Calculated properties

LaY2AlC in P4/mmm, neutral Al-on-La antisite, 40-atom cell; TM; DOS within ~0.4 eV of E$_{F}$ 0.551 states/eV per atom
TiNbWAl$_{5}$ in P4/mmm, #123, Zn dopant on an Al site (next to 6 Al, 2 Nb, 2 Ti and 2 W), substituted fraction x = 1/20; DFT (r2SCAN); DOS within ~0.4 eV of E$_{F}$ 0.484 states/eV per atom
Ga4N2PAs in Pm, Zn substituting for Ga (site 1 of 4), 1 in 16; r2SCAN+SOC; DOS within ~0.4 eV of E$_{F}$ 0.118 states/eV per atom
Zr3Ta2Ti3Si8 in Pm, neutral Ti vacancy (site 1 of 3), 32-atom cell; hybrid DFT (HSE06); DOS within ~0.4 eV of E$_{F}$ 0.326 states/eV per atom
Zr$_{4}$Ti$_{3}$N$_{7}$ in P$\bar{1}$, #2, neutral antisite Ti on the Zr sublattice (site 1 of 2), cell size N$_{atoms}$ = 28; optB88-vdW; DOS within ~0.4 eV of E$_{F}$ 0.409 states/eV per atom
TaW$_{3}$S$_{7}$Se in Pm, #6, neutral Cu interstitial, cell size N$_{atoms}$ = 24; rev-vdW-DF2; DOS within ~0.4 eV of E$_{F}$ 0.140 states/eV per atom
Ti$_{4}$SnC$_{2}$Se in P$\bar{6}$m2, #187, Mo dopant on a Ti site (site 1 of 2), substituted fraction x = 1/16; hybrid DFT (HSE06); DOS within ~0.4 eV of E$_{F}$ 0.341 states/eV per atom
Pt$_{6}$AgIn in P4/mmm, #123, Ni dopant on an Ag site, substituted fraction x = 1/4; hybrid DFT (HSE06); DOS within ~0.4 eV of E$_{F}$ 0.675 states/eV per atom